{"compound": "MgIn2N2F2", "space_group": "F-43m", "method": "SevenNet-0 (machine-learned potential)", "cell volume per atom [Å^3/atom]": 15.0}
{"compound": "LaIrGe3", "space_group": "I4mm", "method": "PET-OMat-S (machine-learned potential)", "cell volume per atom [Å^3/atom]": 20.4}